Computed values

AlCrTiO6 (P42nm); r2SCAN+U; net magnetization 0.14 T; spin polarisation P(EF) 100 %
HfMnCo (Imma); DFT-r2SCAN; net magnetization 0.94 T; spin polarisation P(EF) -20 %
ScZr9O20 (P1); DFT-r2SCAN; net magnetization 0.034 T; spin polarisation P(EF) -78 %
NaLaEuF6 (P3); DFT-r2SCAN; net magnetization 0.64 T
SrMgIrO6 (P312); DFT-r2SCAN; net magnetization 0.093 T; spin polarisation P(EF) 90 %
MgCd2RuO6 (P21/c); DFT-r2SCAN; net magnetization 0.21 T; spin polarisation P(EF) 100 %
ordered Sr1.5Ca0.5Sb (Ibam); r2SCAN+rVV10; net magnetization 0.11 T; spin polarisation P(EF) 87 %
Cs3Ag2PuCl8 (C2/m); r2SCAN+U; net magnetization 0.12 T
MgNi3 (R-3m); DFT-r2SCAN; net magnetization 0.30 T; spin polarisation P(EF) -45 %
Co2OF3 (Cmcm); r2SCAN+U; net magnetization 0.18 T
MnZn2Ga (P4/mmm); DFT-r2SCAN; net magnetization 0.65 T; spin polarisation P(EF) -14 %
Cs4Tl2O (R-3m); DFT-r2SCAN; net magnetization 0.027 T; spin polarisation P(EF) -89 %